First-principles data

## zinc-blende ZnS(110), with one H2S for each top Zn, a third of them split into SH and H, recoil ejection of Zn(SH) from the surface, Zn(SH) launched as a whole along the outward normal, its Zn having 3 bonds to surface S and lying 2.71 Å below the outermost atom, 1.22 nm² surface cell, T = 0 K
r2SCAN molecular dynamics results
remark: not checked against measurements; the threshold for a recoil of one of its atoms alone could be quite different
threshold recoil energy: 10.6 eV
threshold recoil energy divided by the unrelaxed removal energy: 2.05

## HBr-modified monoclinic HfO2(-111) (0.8 HBr/nm², starting from the bare surface), recoil ejection of OH from the surface, OH launched as a whole along the outward normal, its O having 2 bonds to surface Hf and lying 1.11 Å below the outermost atom, 1.31 nm² surface cell, T = 0 K
r2SCAN molecular dynamics results
remark: not checked against measurements; the threshold for a recoil of one of its atoms alone could be quite different
threshold recoil energy: 7.30 eV
threshold recoil energy divided by the unrelaxed removal energy: 1.13

## (110) surface of molybdenum, initially bare, with 3.6 bromine atoms added per square nanometer, recoil ejection of MoBr from the surface, kick along the outward normal to the group MoBr as a whole with ligands that it shared with its neighbours, which has 10 Mo-Mo and 2 Br-Mo bonds to the surface and whose Mo lies 2.07 Å below the highest atom, 0.84 nm² cell at 0 K
r2SCAN molecular dynamics results
remark: this method missed its lab check on differences between elements' cohesive energies; the threshold for a recoil of one of its atoms alone could be quite different
threshold recoil energy: 9.49 eV
threshold recoil energy divided by the unrelaxed removal energy: 1.14

## 2×1-reconstructed Si0.5Ge0.5(100) with one H on each dimer atom, modified by adding O at 1.6 per nm², recoil ejection of SiO2 from the surface, kick along the outward normal to the group SiO2 as a whole with ligands that it shared with its neighbours, which has 1 Si-Si, 1 Si-Ge and 2 O-Si bonds to the surface and whose Si lies 2.70 Å below the highest atom, 1.22 nm² cell at 0 K
r2SCAN molecular dynamics results
remark: not checked against measurements; it passes close to another atom; the threshold for a recoil of one of its atoms alone could be quite different
critical recoil energy for the Si to be ejected as SiO: 13.0 eV

## initially bare TiN(100), then modified (added H: 16.8 per nm²), recoil ejection of NH3 from the surface, kick along the outward normal to the group NH3 as a whole, which has 1 N-Ti bond to the surface and whose N lies 0.49 Å below the highest atom, 0.71 nm² cell at 0 K
r2SCAN molecular dynamics results
remark: not checked against measurements; may be off, as the trajectory didn't conserve energy well; the threshold for a recoil of one of its atoms alone could be quite different
threshold recoil energy: 1.55 eV
threshold recoil energy divided by the unrelaxed removal energy: 1.02

## GaN(10-10) fully terminated with OH on the top Ga atoms and H on the top N atoms, one per atom, recoil ejection of Ga(OH) from the surface, Ga(OH) launched as a whole along the outward normal, its Ga having 3 bonds to surface N and lying 2.15 Å below the outermost atom, 0.99 nm² surface cell, T = 0 K
r2SCAN molecular dynamics results
remark: not checked against measurements; the threshold for a recoil of one of its atoms alone could be quite different
threshold recoil energy: 11.7 eV
threshold recoil energy divided by the unrelaxed removal energy: 1.60

## initially bare diamond(100), with symmetric dimers (2×1), then modified (added F: 4.0 per nm²), recoil ejection of F from the surface, kick along the outward normal to the F atom, which has 1 F-C bond to the surface and is outermost, 1.01 nm² cell at 0 K
r2SCAN molecular dynamics results
remark: this method missed its lab check on differences between elements' cohesive energies
threshold recoil energy: 5.57 eV
threshold recoil energy divided by the unrelaxed removal energy: 1.11

## surface formed when 3.1 F atoms per nm² are added to clean Ge(100) with p(2×2) dimer buckling, recoil ejection of F from the surface, 1.28 nm² slab at 0 K, outermost F launched along the outward normal, 1 bond to substrate Ge
r2SCAN molecular dynamics results
remark: this method missed its lab check on differences between elements' cohesive energies
threshold recoil energy: 5.07 eV
threshold recoil energy divided by the unrelaxed removal energy: 1.07